compound; case; method; d_min(Ge-Rh) at the Ge solute [Å]; d_min(Ge-Al) at the Ge solute [Å]; Ge solute charge from Bader analysis [e]; Voronoi atomic volume of segregated Ge [Å^3]
Ge substituting for Rh at the Σ3 (112)[1-10] symmetric tilt grain boundary in RhAl with the CsCl structure; most stable site, one solute atom per 0.87 nm²; r2SCAN; 2.48; 2.67; -0.85; 14.5